* CdSbP (C2), As_P center, in the growth regime where the defect forms most readily: r²SCAN+rVV10 with HSE06 band edges defect formation energy ΔH_D,q (q = 0, E_F = E_V) -0.07 eV
* RbZn(HSeO3)2Cl (P2/c), S_Cl center, in the growth regime where the defect forms most readily: r²SCAN with HSE06 band edges defect formation energy ΔH_D,q (q = +1, E_F = E_V) 4.03 eV, defect formation energy ΔH_D,q (q = 0, E_F = E_V) 4.66 eV, defect formation energy ΔH_D,q (q = -1, E_F = E_V) 7.48 eV
* Ba3MgSb2O9 (P6_3/mmc), N_O center, 6h site at (0.52, 0.04, 0.25), under the most favorable growth conditions for the defect: r²SCAN with HSE06 band edges defect formation energy ΔH_D,q (q = +1, E_F = E_V) 2.43 eV, defect formation energy ΔH_D,q (q = 0, E_F = E_V) 3.06 eV, defect formation energy ΔH_D,q (q = -1, E_F = E_V) 5.18 eV
* α-GeSe (Pnma), Al on Ge's site, in the growth that favours it most: r²SCAN+rVV10 with HSE06 band edges defect formation energy ΔH_D,q (q = +1, E_F = E_V) 1.09 eV, defect formation energy ΔH_D,q (q = 0, E_F = E_V) 1.56 eV, defect formation energy ΔH_D,q (q = -1, E_F = E_V) 2.43 eV
* K-phase YSiO2N (C2/c), H_i center, in the growth regime where the defect forms most readily: r²SCAN with HSE06 band edges (remark: By its imaginary polar vibration the perfect crystal would distort at 0 K, and these numbers are for the undistorted form) defect formation energy ΔH_D,q (q = +1, E_F = E_V) -2.08 eV, defect formation energy ΔH_D,q (q = -1, E_F = E_V) 5.36 eV
* Ca3BN3 (P4/mmm), H_i center, in the growth regime where the defect forms most readily: r²SCAN with HSE06 band edges (remark: further charges may be stable) defect formation energy ΔH_D,q (q = +1, E_F = E_V) -0.45 eV, defect formation energy ΔH_D,q (q = -1, E_F = E_V) 1.91 eV, defect formation energy ΔH_D,q (q = -2, E_F = E_V) 3.90 eV, defect formation energy ΔH_D,q (q = -3, E_F = E_V) 5.45 eV
* kesterite Cu2ZnGeS4 (I-4), Mg on Cu's site, site 2c at 0 0.5 0.25, in the growth that favours it most: r²SCAN with HSE06 band edges (remark: further charges may be stable) defect formation energy ΔH_D,q (q = +1, E_F = E_V) -0.17 eV
* BaAs2O6 (C2/c), As vacancy, site 4e at 0 0.69 0.25, in the growth that favours it most: r²SCAN with HSE06 band edges defect formation energy ΔH_D,q (q = +1, E_F = E_V) 3.33 eV, defect formation energy ΔH_D,q (q = 0, E_F = E_V) 5.17 eV, defect formation energy ΔH_D,q (q = -1, E_F = E_V) 7.77 eV, defect formation energy ΔH_D,q (q = -2, E_F = E_V) 10.70 eV, defect formation energy ΔH_D,q (q = -4, E_F = E_V) 17.32 eV, defect formation energy ΔH_D,q (q = -5, E_F = E_V) 20.75 eV
* CaAl4O7 (C2/c), V_O center, crystallographic site 4e at (0, 0.47, 0.25), synthesis conditions most favoring the defect: r²SCAN with HSE06 band edges (remark: further charges may be stable) defect formation energy ΔH_D,q (q = +2, E_F = E_V) -5.54 eV, defect formation energy ΔH_D,q (q = +1, E_F = E_V) -1.87 eV, defect formation energy ΔH_D,q (q = 0, E_F = E_V) 1.06 eV
* C5H5AgClN3O3 (P2_12_12), V_O center, 4c site (0.12, 0.91, 0.34), in equilibrium with the host's decomposition products: r²SCAN+rVV10 with HSE06 band edges (remark: further charges may be stable; Its formation energy is below zero at every Fermi level, so either the crystal takes up this defect in bulk, or a competing phase that would limit it isn't listed) defect formation energy ΔH_D,q (q = +1, E_F = E_V) -0.58 eV, defect formation energy ΔH_D,q (q = 0, E_F = E_V) -0.80 eV
* BaSnS3 (Pnma), H_i center, in the growth regime where the defect forms most readily: r²SCAN+rVV10 with HSE06 band edges (remark: further charges may be stable) defect formation energy ΔH_D,q (q = +1, E_F = E_V) -0.20 eV, defect formation energy ΔH_D,q (q = -1, E_F = E_V) 3.16 eV
* Ag2HgSiS4 (Pmn2_1), P_Si center, in the growth regime where the defect forms most readily: r²SCAN with HSE06 band edges defect formation energy ΔH_D,q (q = +1, E_F = E_V) -0.57 eV, defect formation energy ΔH_D,q (q = 0, E_F = E_V) 1.07 eV, defect formation energy ΔH_D,q (q = -1, E_F = E_V) 2.79 eV
* Ga2TeS2 (I4_1md), V_Ga center, in the growth regime where the defect forms most readily: r²SCAN+rVV10 with HSE06 band edges defect formation energy ΔH_D,q (q = +1, E_F = E_V) 1.80 eV, defect formation energy ΔH_D,q (q = 0, E_F = E_V) 2.98 eV, defect formation energy ΔH_D,q (q = -1, E_F = E_V) 3.09 eV, defect formation energy ΔH_D,q (q = -2, E_F = E_V) 5.07 eV, defect formation energy ΔH_D,q (q = -3, E_F = E_V) 7.23 eV
* tetragonal GeO2, F_O center, in the growth regime where the defect forms most readily: r²SCAN with HSE06 band edges (remark: further charges may be stable) defect formation energy ΔH_D,q (q = +1, E_F = E_V) -2.20 eV, defect formation energy ΔH_D,q (q = 0, E_F = E_V) 1.52 eV
* K6Na3GaSb4 (P6_3/mmc), V_Na center, in the growth regime where the defect forms most readily: r²SCAN+rVV10 with HSE06 band edges (remark: further charges may be stable) defect formation energy ΔH_D,q (q = 0, E_F = E_V) 0.65 eV, defect formation energy ΔH_D,q (q = -1, E_F = E_V) 1.12 eV
* ordered CuIn0.5Al0.5Se2 (I-4), Sn_In center, in the growth regime where the defect forms most readily: r²SCAN with HSE06 band edges defect formation energy ΔH_D,q (q = +1, E_F = E_V) -0.30 eV, defect formation energy ΔH_D,q (q = 0, E_F = E_V) 0.78 eV, defect formation energy ΔH_D,q (q = -1, E_F = E_V) 2.24 eV
* stibnite (Sb2S3), H_i center, in the growth regime where the defect forms most readily: r²SCAN+rVV10 with HSE06 band edges defect formation energy ΔH_D,q (q = +1, E_F = E_V) -0.07 eV, defect formation energy ΔH_D,q (q = -1, E_F = E_V) 2.47 eV
* MgAl2O4 spinel (Fd-3m), Be_Al center, in the growth regime where the defect forms most readily: r²SCAN with HSE06 band edges defect formation energy ΔH_D,q (q = +3, E_F = E_V) 1.65 eV, defect formation energy ΔH_D,q (q = +2, E_F = E_V) 1.79 eV, defect formation energy ΔH_D,q (q = 0, E_F = E_V) 2.63 eV, defect formation energy ΔH_D,q (q = -1, E_F = E_V) 4.96 eV
* C16H12N2O8 (P-1), V_O center, 2i site at (0.31, 0.17, 0.72), in equilibrium with the host's decomposition products: r²SCAN+rVV10 with HSE06 band edges (remark: Its formation energy is below zero at every Fermi level, so either the crystal takes up this defect in bulk, or a competing phase that would limit it isn't listed) defect formation energy ΔH_D,q (q = +1, E_F = E_V) -1.15 eV, defect formation energy ΔH_D,q (q = 0, E_F = E_V) -0.47 eV
* Sr3Ta6Si4O26 (P-62m), Ti_Ta center, in the growth regime where the defect forms most readily: r²SCAN with HSE06 band edges defect formation energy ΔH_D,q (q = +2, E_F = E_V) -0.48 eV, defect formation energy ΔH_D,q (q = 0, E_F = E_V) 1.58 eV, defect formation energy ΔH_D,q (q = -1, E_F = E_V) 2.88 eV, defect formation energy ΔH_D,q (q = -2, E_F = E_V) 7.60 eV
* Zn2TeSe (I-42d), N on Se's site, in the growth that favours it most: r²SCAN+rVV10 with HSE06 band edges defect formation energy ΔH_D,q (q = 0, E_F = E_V) 2.44 eV, defect formation energy ΔH_D,q (q = -1, E_F = E_V) 2.50 eV
* Ca2Hf7O16 (R-3), Ca_i center, in the growth regime where the defect forms most readily: r²SCAN with HSE06 band edges defect formation energy ΔH_D,q (q = +2, E_F = E_V) -4.01 eV, defect formation energy ΔH_D,q (q = 0, E_F = E_V) 4.72 eV
* double perovskite La2MgTiO6, Zr_La center, in the growth regime where the defect forms most readily: r²SCAN with HSE06 band edges (remark: further charges may be stable) defect formation energy ΔH_D,q (q = +1, E_F = E_V) -2.64 eV, defect formation energy ΔH_D,q (q = 0, E_F = E_V) 1.32 eV, defect formation energy ΔH_D,q (q = -1, E_F = E_V) 6.61 eV
* Cs2I4O11 (P21/c), F on O's site, site 4e at 0.4 0.03 0.61, in equilibrium with the phases into which the crystal would decompose: r²SCAN with HSE06 band edges (remark: further charges may be stable) defect formation energy ΔH_D,q (q = +1, E_F = E_V) -1.48 eV
* gamma-orthorhombic B, Al_B center, 4g site at (0.33, 0.98, 0), under growth conditions most favorable to the defect: r²SCAN with HSE06 band edges defect formation energy ΔH_D,q (q = +2, E_F = E_V) 0.67 eV, defect formation energy ΔH_D,q (q = +1, E_F = E_V) 1.26 eV, defect formation energy ΔH_D,q (q = 0, E_F = E_V) 2.19 eV
* CeHf3O8 (P-1), O vacancy, site 2i at 0.07 0.98 0.62, in the growth that favours it most: r²SCAN with HSE06 band edges (remark: further charges may be stable) defect formation energy ΔH_D,q (q = +2, E_F = E_V) -4.79 eV, defect formation energy ΔH_D,q (q = +1, E_F = E_V) -2.07 eV
* SrSnO3 (Cmcm), V_Sr center, in the growth regime where the defect forms most readily: r²SCAN with HSE06 band edges (remark: further charges may be stable) defect formation energy ΔH_D,q (q = +2, E_F = E_V) 2.13 eV, defect formation energy ΔH_D,q (q = +1, E_F = E_V) 3.12 eV, defect formation energy ΔH_D,q (q = 0, E_F = E_V) 3.85 eV, defect formation energy ΔH_D,q (q = -1, E_F = E_V) 4.45 eV, defect formation energy ΔH_D,q (q = -2, E_F = E_V) 6.24 eV
* Ca3Ge2As4 (P2_1/c), V_Ca center, crystallographic site 4e at (0.26, 0.06, 0.51), synthesis conditions most favoring the defect: r²SCAN with HSE06 band edges (remark: further charges may be stable) defect formation energy ΔH_D,q (q = -2, E_F = E_V) 2.76 eV
* MgZnS2 (P-4m2), Mg on Zn's site, in the growth that favours it most: r²SCAN with HSE06 band edges defect formation energy ΔH_D,q (q = +2, E_F = E_V) 0.99 eV, defect formation energy ΔH_D,q (q = 0, E_F = E_V) 0.00 eV
* BaAgSeF (P4/nmm), V_F center, in the growth regime where the defect forms most readily: r²SCAN with HSE06 band edges defect formation energy ΔH_D,q (q = +1, E_F = E_V) 0.16 eV, defect formation energy ΔH_D,q (q = 0, E_F = E_V) 2.20 eV, defect formation energy ΔH_D,q (q = -1, E_F = E_V) 4.65 eV
* Ba3SnTeS4 (Cmcm), S vacancy, site 8g at 0.23 0.23 0.25, in the growth that favours it most: r²SCAN+rVV10 with HSE06 band edges (remark: further charges may be stable) defect formation energy ΔH_D,q (q = +2, E_F = E_V) -0.90 eV, defect formation energy ΔH_D,q (q = +1, E_F = E_V) 0.19 eV, defect formation energy ΔH_D,q (q = 0, E_F = E_V) 0.52 eV
* 3R-MoSeS (R3m), S vacancy, in the growth that favours it most: r²SCAN+rVV10 with HSE06 band edges defect formation energy ΔH_D,q (q = +1, E_F = E_V) 2.25 eV, defect formation energy ΔH_D,q (q = 0, E_F = E_V) 1.78 eV, defect formation energy ΔH_D,q (q = -1, E_F = E_V) 2.66 eV, defect formation energy ΔH_D,q (q = -2, E_F = E_V) 3.97 eV